Calculations on Nb5W4Co (space group P4/mmm, No. 123) ((100) in-plane biaxial strain of -1.5%) with SevenNet-0 (machine-learned potential) (remark: not the ground state) yield an E_strain of 4.380 meV/atom and an average in-plane normal stress (+ tensile, − compressive) of -2.720 GPa.
Calculations on tetradymite-type Bi2Se2Te (uniaxial ε_[0001] = +3.6%, ε_⊥ = 0) with GFN1-xTB (tight binding) yield an E_strain of 3.628 meV/atom and a uniaxial stress (tension positive) of 0.990 GPa.
With SevenNet-0 (machine-learned potential), we obtain for Ga3Al5N7P (space group P3m1, No. 156) ([1-100], [0001] shear strain component = +1.5%) an E_strain of 0.518 meV/atom and a shear stress of 0.924 GPa.
With PET-OMat-S (machine-learned potential), we obtain for Co4Ag3 (space group R-3m, No. 166) (+1.5% uniaxial deformation along [11-20]) an E_strain of 1.261 meV/atom and a uniaxial stress (tension positive) of 1.815 GPa.
Calculations on Cd6S2Se3Te (space group Cm, No. 8) ((001) in-plane biaxial strain of +0.8%) with DFT (LDA) yield an E_strain of 0.672 meV/atom and an average in-plane normal stress (+ tensile, − compressive) of 0.495 GPa.
Calculations on CdZrN2 (space group I41/amd, No. 141) (uniaxial ε_[001] = +1.5%, ε_⊥ = 0) with DFT (r2SCAN) yield an E_strain of 1.491 meV/atom and a uniaxial stress (tension positive) of 2.696 GPa.
With DFT (r2SCAN), we obtain for Hf2Ir2Co2InGa (space group P-4m2, No. 115) ((001) in-plane biaxial strain of +2%) (remark: doubtful) an E_strain of 13.06 meV/atom.
Calculations on GaAl3P2Sb2 (space group Cm, No. 8) ((001) in-plane biaxial strain of +3%) with PET-OMat-S (machine-learned potential) yield an E_strain of 14.82 meV/atom and an average in-plane normal stress (+ tensile, − compressive) of 3.053 GPa.
With PET-OMAD-S (machine-learned potential), we obtain for WPtNi2Al4 (space group R3m) (+0.75% uniaxial strain along [11-20]) an E_strain of 0.245 meV/atom and a uniaxial stress (tension positive) of 0.699 GPa.
Calculations on a sheet of CdBr2 (+2% uniaxial strain in its plane, at right angles to a shortest lattice vector, other dimensions held) with DFT (r2SCAN) yield an E_strain of 1.281 meV/atom and a uniaxial stress as force per unit width (positive for tension) of 0.565 N/m.
Calculations on MoCo4Pt (space group F-43m, No. 216) ((001) in-plane biaxial strain of +2%) with DFT-PBEsol yield an E_strain of 12.11 meV/atom and an average in-plane normal stress (+ tensile, − compressive) of 7.884 GPa.
With rigid-ion Morse (force field), we obtain for Mg2SiGeO6 (space group P1, No. 1) (-0.75% uniaxial deformation along [001]) (remark: doubtful: it relaxed to a cell whose proportions differ from the given one's by over 8%) an E_strain of 0.276 meV/atom and a uniaxial stress (tension positive) of -1.100 GPa.
Calculations on B6P5As (space group Cm, No. 8) ([001], [010] shear strain component = +1.12%) with PET-MAD-S 1.6 (machine-learned potential) yield an E_strain of 0.695 meV/atom and a shear stress of 1.701 GPa.
Calculations on ZrGeSiN4 (space group Imma, No. 74) (+1% biaxial (001) strain at constant perpendicular cell length) with DFT-PBEsol yield an E_strain of 3.595 meV/atom and an average in-plane normal stress (+ tensile, − compressive) of 5.393 GPa.
With r2SCAN+rVV10, we obtain for TaSn2PtS8 (space group P2/m, No. 10) (+1% biaxial (001) strain at constant perpendicular cell length) an E_strain of 2.289 meV/atom and an average in-plane normal stress (+ tensile, − compressive) of 1.716 GPa.
Calculations on Ba2MgF6 (space group I4/mmm, No. 139) ([001], [100] shear strain component = +2.25%) with DFT (r2SCAN) yield an E_strain of 0.968 meV/atom and a shear stress of 0.935 GPa.
With DFT (LDA), we obtain for half-Heusler YNiSb ((001) in-plane biaxial strain of -1.6%) an E_strain of 8.491 meV/atom and an average in-plane normal stress (+ tensile, − compressive) of -4.304 GPa.
With DFT (r2SCAN), we obtain for SrO2 (strontium peroxide) (space group I4/mmm, No. 139) (uniaxial ε_[100] = +2%, ε_⊥ = 0) an E_strain of 3.026 meV/atom and a uniaxial stress (tension positive) of 3.405 GPa.
Calculations on C2H6N10S2 (space group P-1, No. 2) ((001) in-plane biaxial strain of -0.5%) with rVV10 yield an E_strain of 0.089 meV/atom and an average in-plane normal stress (+ tensile, − compressive) of -0.238 GPa.
With PET-MAD-S 1.6 (machine-learned potential), we obtain for Sn3Mg2Se2Te3 (space group Immm, No. 71) ((001) in-plane biaxial strain of +0.75%) an E_strain of 0.829 meV/atom and an average in-plane normal stress (+ tensile, − compressive) of 0.629 GPa.
With PET-MAD-S 1.6 (machine-learned potential), we obtain for WCo3Si5 (space group I-4m2, No. 119) ((001) in-plane biaxial strain of +0.8%) an E_strain of 1.439 meV/atom and an average in-plane normal stress (+ tensile, − compressive) of 2.178 GPa.
With DFT (r2SCAN), we obtain for Rb3NbO4 (space group I-42m) (+3% biaxial strain in the (100) plane) an E_strain of 4.256 meV/atom and an average in-plane normal stress (+ tensile, − compressive) of 0.977 GPa.
With PET-OMat-S (machine-learned potential), we obtain for BaSrFe2O6 (space group P4/mmm, No. 123) ([001], [100] shear strain component = +6.75%) an E_strain of 15.29 meV/atom and a shear stress of 5.744 GPa.
Calculations on NpSn3 (space group Pm-3m, No. 221) (+4.5% biaxial (001) strain at constant perpendicular cell length) with PET-OMat-S (machine-learned potential) yield an E_strain of 33.92 meV/atom and an average in-plane normal stress (+ tensile, − compressive) of 4.454 GPa.
With DFT (r2SCAN), we obtain for Y3Sc3RhPbSi (space group P-6, No. 174) ((0001) in-plane biaxial strain of -2.4%) an E_strain of 9.408 meV/atom and an average in-plane normal stress (+ tensile, − compressive) of -2.473 GPa.
With MACE-MPA-0 (machine-learned potential), we obtain for Ti6Fe2Co3Ir (space group I4mm, No. 107) ((110) in-plane biaxial strain of -4.5%) an E_strain of 32.02 meV/atom and an average in-plane normal stress (+ tensile, − compressive) of -8.128 GPa.
Calculations on GaSc2N3 (space group Cmcm, No. 63) ((100) in-plane biaxial strain of -1.5%) with PET-OMAD-S+D3(BJ) (machine-learned potential) yield an E_strain of 4.464 meV/atom and an average in-plane normal stress (+ tensile, − compressive) of -3.940 GPa.
With PET-OMAD-S (machine-learned potential), we obtain for Ge5Si10C (space group P3m1) (+2% biaxial strain in the (0001) plane) an E_strain of 9.103 meV/atom and an average in-plane normal stress (+ tensile, − compressive) of 3.563 GPa.
Calculations on Ga4SbAs3 (space group Cm, No. 8) (-1.5% uniaxial deformation along [001]) with DFT-PBEsol yield an E_strain of 1.639 meV/atom and a uniaxial stress (tension positive) of -1.445 GPa.
With DFT-PBEsol, we obtain for chalcopyrite AGS (+1% uniaxial deformation along [100]) an E_strain of 0.246 meV/atom and a uniaxial stress (tension positive) of 0.405 GPa.
With PET-OMat-S (machine-learned potential), we obtain for full-Heusler ZrCo2Ga ((001) in-plane biaxial strain of -2%) an E_strain of 7.560 meV/atom and an average in-plane normal stress (+ tensile, − compressive) of -3.965 GPa.
With EAM (force field), we obtain for WPd3Cu2 (space group P4/mmm, No. 123) ((001) in-plane biaxial strain of +2%) an E_strain of 3.057 meV/atom and an average in-plane normal stress (+ tensile, − compressive) of 1.480 GPa.